Q: What does LDA give for Nb6NiPt (Pm-3)?
A: The formation energy is -0.25 eV per atom.

Task: estimate the r2SCAN result for CsScCdF6 (P312).
Answer: formation energy -3.39 eV per atom

Q: What does PET-OMat-S (machine-learned potential) give for In7AlN4P4 (P3m1)?
A: The formation energy is -0.02 eV per atom.

Task: estimate the MACE-MPA-0 (machine-learned potential) result for CaIrFeP2 (I-4m2).
Answer: formation energy -0.81 eV per atom

Q: What does r²SCAN+rVV10 give for CsIrS2 (R3m)?
A: The formation energy is -0.89 eV per atom.

Q: What does r2SCAN give for RbLiZnS2 (I-4m2)?
A: The formation energy is -1.34 eV per atom.

Task: estimate the HSE06+D3(BJ) result for SbSe2 (C2/m) (started as C2) (remark: doubtful: it includes the strain energy of another functional's geometry).
Answer: formation energy -0.22 eV per atom

Task: estimate the SevenNet-l3i5+D3(BJ) (machine-learned potential) result for SbIn3Te6 (P2_1/m).
Answer: formation energy -0.22 eV per atom

Q: What does HSE06 give for FeCo2Ir2ZnGa2 (Fmm2) (remark: doubtful: it includes the strain energy of another functional's geometry)?
A: The formation energy is -0.42 eV per atom.

Task: estimate the PET-MAD-S 1.6 (machine-learned potential) result for In2Al2BP5 (Cm).
Answer: formation energy -0.38 eV per atom

Q: What does SevenNet-0 (machine-learned potential) give for MgGeIn2Sb2O8 (Cm) (remark: doubtful: it relaxed to a cell whose proportions differ from the given one's by over 8%)?
A: The formation energy is -1.49 eV per atom.

Q: What does HSE06 give for Ba2MnSeO6 (P4/mmm) (remark: not the ground state)?
A: The formation energy is -1.81 eV per atom.

Q: What does PET-MAD-S 1.6 (machine-learned potential) give for Ir3RhAl4 (P2/m)?
A: The formation energy is -0.91 eV per atom.

Task: estimate the HSE06 result for Be2HgSe3 (Cc).
Answer: formation energy -0.68 eV per atom

Q: What does PBEsol give for K2LiBi (Cmcm)?
A: The formation energy is -0.43 eV per atom.

Task: estimate the rev-vdW-DF2 result for WMoS4 (Cm).
Answer: formation energy -1.01 eV per atom

Task: estimate the HSE06 result for CuSnBiSb (Pm) (remark: doubtful: it includes the strain energy of another functional's geometry).
Answer: formation energy 0.15 eV per atom

Task: estimate the PBEsol result for Cs3NiO2 (P4_2/mnm).
Answer: formation energy -1.01 eV per atom

Q: What does r2SCAN give for LiNbIrAl (P4_222)?
A: The formation energy is -0.37 eV per atom.

Q: What does rev-vdW-DF2 give for Hf2PtTe6 (R-3)?
A: The formation energy is -0.58 eV per atom.

Q: What does HSE06 give for TaIrCu4 (F-43m)?
A: The formation energy is -0.14 eV per atom.

Q: What does r2SCAN give for Fe4Ni2GaPb (P-4m2) (remark: doubtful: it includes the strain energy of another functional's geometry)?
A: The formation energy is 0.09 eV per atom.

Task: estimate the OFR2 result for TiPdS2 (P-6m2).
Answer: formation energy -0.99 eV per atom

Q: What does SCAN give for PbZn5S4Te2 (R3) (remark: doubtful: it includes the strain energy of another functional's geometry)?
A: The formation energy is -0.69 eV per atom.

Task: estimate the LDA result for C6H4ClAs3 (P-1) (remark: doubtful: it includes the strain energy of another functional's geometry).
Answer: formation energy 0.35 eV per atom

Task: estimate the r2SCAN result for Ni2AuIn (P4/mmm).
Answer: formation energy -0.11 eV per atom

Task: estimate the LDA result for Li2MgSiS2Te2 (C2) (remark: doubtful: it includes the strain energy of another functional's geometry).
Answer: formation energy -0.91 eV per atom

Task: estimate the OFR2 result for LaOs2Ga2C (P4/mmm).
Answer: formation energy -0.35 eV per atom

Q: What does r2SCAN give for BeSnGe2P4 (I-4)?
A: The formation energy is 0.03 eV per atom.

Task: estimate the MACE-MPA-0 (machine-learned potential) result for Y4AlSiNO8 (P2_1/c).
Answer: formation energy -3.30 eV per atom

Q: What does PBEsol give for Cs2PuO2Cl4 (C2/m)?
A: The formation energy is -2.16 eV per atom.

Task: estimate the r2SCAN result for TaNbMn2Cr2 (Imm2) (remark: doubtful).
Answer: formation energy 0.05 eV per atom